DFT results

We ran rev-vdW-DF2 on alpha-SnO and found that its relative energy vs. the Cmc21 polymorph is -118.5 meV/atom.